{"compound": "β-stannous selenide", "space_group": "No. 63", "system": "neutral Se vacancy, selenium chemical potential at its upper limit", "method": "r2SCAN+rVV10", "remark": "Another defect let the crystal relax to a form that is 6 meV per atom lower, so the crystal is unstable at 0 K, and these numbers are for the undistorted form", "defect formation energy [eV]": 2.35}
{"compound": "Th₈Co₃IrSe₄", "space_group": "No. 166", "system": "neutral Ir vacancy, iridium chemical potential at its upper limit", "method": "r2SCAN+rVV10", "defect formation energy [eV]": 3.03}
{"compound": "SrCuAs", "space_group": "No. 194", "system": "neutral Cu vacancy, copper chemical potential at its upper limit", "method": "r²SCAN", "defect formation energy [eV]": -0.17}
{"compound": "K₂FeP₂O₇", "space_group": "No. 113", "system": "neutral K vacancy, potassium chemical potential at its upper limit", "method": "r2SCAN+U", "defect formation energy [eV]": 4.21}
{"compound": "HfCuGe", "space_group": "No. 139", "system": "neutral Cu vacancy, copper chemical potential at its upper limit", "method": "r²SCAN", "defect formation energy [eV]": 1.20}
{"compound": "Sr₅Bi₃", "space_group": "No. 193", "system": "neutral Sr vacancy, 4d site at (1/3, 2/3, 0), Sr-rich limit", "method": "r2SCAN+rVV10", "defect formation energy [eV]": 1.50}
{"compound": "BaB6", "space_group": "Pm-3m", "system": "neutral B vacancy, B-rich", "method": "r²SCAN", "defect formation energy [eV]": 4.88}
{"compound": "Cu₂TiTe₃", "space_group": "No. 12", "system": "neutral Cu vacancy, 4i site at (0.29, 0, 0.57), Cu-rich conditions", "method": "r²SCAN", "defect formation energy [eV]": 0.24}
{"compound": "Hf₅N₂", "space_group": "No. 15", "system": "neutral N vacancy, nitrogen chemical potential at its upper limit", "method": "r²SCAN", "defect formation energy [eV]": 3.93}
{"compound": "Gd₇RuI₁₂", "space_group": "No. 148", "system": "neutral I vacancy, Wyckoff position 18f (0.05, 0.19, 0.84), in the I-rich limit", "method": "r2SCAN+rVV10", "defect formation energy [eV]": 3.18}
{"compound": "NaFe₃(SO₄)₂(OH)₆", "space_group": "No. 5", "system": "neutral S vacancy, sulfur chemical potential at its upper limit", "method": "r2SCAN+U", "defect formation energy [eV]": 8.80}
{"compound": "MgCu2-type BaPt₂", "system": "neutral Ba vacancy, barium chemical potential at its upper limit", "method": "r²SCAN", "defect formation energy [eV]": 1.81}